Na2Mn3Cl8 [#166]; r2SCAN+U; closest Mn–Cl contact distance 2.55 Å; closest Na–Cl contact distance 2.81 Å